Calculated properties

| Crystal | Symmetry | System | Method | Remark | Result |
|---|---|---|---|---|---|
| KInGe₂O₆ | C2/c, no. 15 | - | r²SCAN | without LO-TO splitting | highest zone-center phonon 877 cm⁻¹ |
| LaFe4Al8 | I4/mmm | - | r²SCAN | - | vibrational free energy (50 K) 44 meV/atom; vibrational free energy (100 K) 42 meV/atom; vibrational free energy (200 K) 31 meV/atom; vibrational free energy (298 K) 10 meV/atom; vibrational free energy (600 K) -96 meV/atom; vibrational free energy (1000 K) -294 meV/atom |
| PbSnTe₂ | R3m, no. 160 | electron transport | HSE06 with spin–orbit coupling | - | Seebeck coefficient at 300 K (doping 1e+18 per cm³) -310 μV/K; Seebeck coefficient at 300 K (doping 1e+19 per cm³) -268 μV/K; Seebeck coefficient at 300 K (doping 1e+20 per cm³) -103 μV/K; Seebeck coefficient at 300 K (doping 1e+21 per cm³) -28 μV/K |
| AuAlSe2 | P42/m | - | r2SCAN+rVV10 | - | energy above hull 66 meV/atom; cohesive energy 3.82 eV/atom; density 5.77 g/cm³; formation energy with spin-orbit coupling -0.562 eV/atom |
| coesite (SiO₂) | - | at T = 300 K | r²SCAN | - | lattice thermal conductivity within one 100 nm grain (a) 6.3 W/(m K); lattice thermal conductivity within one 100 nm grain (b) 4.5 W/(m K); lattice thermal conductivity within one 100 nm grain (c) 6.3 W/(m K) |
| La2IrIn8 | P4/mmm | - | r²SCAN | - | plasma energy (a) 5.1 eV; plasma energy (c) 3.1 eV |
| La₂Bi₄O₉ | C2, no. 5 | - | r²SCAN | - | largest shear thickness coupling k2 16.6 %; largest clamped film e31f 1.88 C/m²; largest harvesting figure 7.8 GPa |
| orthorhombic perovskite DyCoO₃ | - | - | r2SCAN+U | without LO-TO splitting | highest zone-center phonon 686 cm⁻¹ |
| Ba₂TeSe | R-3m, no. 166 | - | r2SCAN+rVV10 | - | highest phonon frequency 159 cm-1; highest longitudinal phonon frequency at gamma 159 cm-1; mean phonon frequency 89 cm-1; Debye temperature of the mean phonon frequency 172 K; widest phonon gap 0 cm-1; zero point energy 16.6 meV/atom |
| PrRhGe₃ | I4mm, no. 107 | - | HSE | - | undoped carriers of each sign (300 K) 3.4e+21 per cm³; undoped carriers of each sign (600 K) 3.4e+21 per cm³; undoped carriers of each sign (900 K) 3.4e+21 per cm³ |
| Sc₂AlVO₆ | R3, no. 146 | - | r2SCAN+U | - | rms displacement at 298 K (O, c) 0.076 Å; rms displacement at 298 K (O, perpendicular to c) 0.070 Å |
| BaAgAs | P6₃/mmc, no. 194 | electron transport | r2SCAN with spin–orbit coupling | The undoped crystal's own electrons and holes change the coefficient by 10 μV/K or more up to 10¹⁸ per cm³ at 600 K and up to 10¹⁹ at 900 K, and the second set's often at heavier doping and lower temperature too. Those values, of which some even have their sign reversed, hang on the gap, and on giving electrons and holes the same relaxation time. r2SCAN usually makes a gap too narrow. HSE06 gives these bands a gap of 0.65 eV | Seebeck coefficient at 600 K (doping 1e+18 per cm³) -362 μV/K; Seebeck coefficient at 600 K (doping 1e+19 per cm³) -405 μV/K; Seebeck coefficient at 600 K (doping 1e+20 per cm³) -244 μV/K; Seebeck coefficient at 600 K (doping 1e+21 per cm³) -113 μV/K |